| crystal | space group | functional | result |
|---|---|---|---|
| NaLuPd6O8 | Pm-3, #200 | DFT-PBEsol | direction-averaged CLTE (PBEsol, full QHA, T = 300 K) 7.6 ppm/°C; degree of compensation of positive thermal expansion by NTE modes at T = 300 K, calculated with PBEsol 0.0 % |
| LiCaN | P4/nmm, #129 | rev-vdW-DF2 | total magnetic moment per atom 0.0 μ_B/atom |